{"formula": "aqueous conversion of [Ce(C2H4NO2)2(H2O)5]⁺ (tricapped trigonal prismatic, doublet, ligand bound by 2 amine N and 2 carboxyl O) to [Ce(C2H4NO2)2(H2O)6]⁺ (capped square antiprismatic, doublet, ligand bound by 1 amine N and 2 carboxyl O)", "case": "balanced by liquid water; ligand, in any protonation state: glycinate", "xc": "ωB97M-V/SMD//B3LYP-D4 with no outer waters", "remark": "not checked against measurements", "standard Gibbs energy change at 25 °C [kJ/mol]": 9.1}
{"formula": "an isolated pair of neutral Y and Hg atoms", "case": "lowest electronic state found, classical scattering by the repulsive part of the potential, Hg striking Y at rest, by laboratory energy", "xc": "scalar-relativistic r²SCAN", "remark": "not checked against measurements", "nuclear stopping cross section (at 326 eV) [eV Å²]": 752, "nuclear stopping cross section (at 977 eV) [eV Å²]": 1450, "nuclear stopping cross section (at 3256 eV) [eV Å²]": 2780, "nuclear stopping cross section (at 9769 eV) [eV Å²]": 4600}
{"formula": "gas-phase dissociation AlMe(NMe2)2⁻ → AlMe(NMe2) + NMe2⁻", "xc": "ωB97M-V//ωB97X-D3(BJ)", "remark": "not checked against measurements; the ion is at best metastable", "dissociation energy at 0 K [eV]": 3.19}
{"formula": "gas-phase reaction GeHEt3 → GeEt3 + H", "xc": "r²SCAN-D4//PBE0-D3(BJ)", "bond dissociation enthalpy at 298 K [kJ/mol]": 344.6}
{"formula": "BF3 on TiN(111) with surface NH groups at full coverage in the next nitrogen lattice positions", "case": "non-dissociative adsorption, θ = 1.08 nm⁻²", "xc": "vdW-DF2", "remark": "not checked against measurements; an idealized termination", "adsorption energy (negative if bound) [eV]": -0.33}
{"formula": "adsorption structure of CO on bare, non-hydroxylated m-HfO2(-111)", "case": "non-dissociative adsorption, θ = 0.76 nm⁻²", "xc": "r²SCAN+rVV10", "shortest bond from adsorbate C to surface Hf [Å]": 2.50, "largest change in C-O bond length on adsorption [Å]": -0.004}
{"formula": "CH3-precovered Ru(0001) (6.9 CH3 per nm²) with adsorbed H2", "case": "1.02 nm² surface supercell", "xc": "rev-vdW-DF2", "remark": "this method missed its lab check on clean surfaces; it may split as it lands", "change in adsorption energy from the clean surface (positive if weaker) [eV]": 0.12}
{"formula": "W", "sg": "#229", "case": "point defect Mo_W", "xc": "DFT (r2SCAN)", "relaxation volume (216-site supercell) [Å³]": -0.3, "distance from the defect atom to the nearest W atom [Å]": 2.74, "Bader charge of the Mo defect atom [e]": 0.16}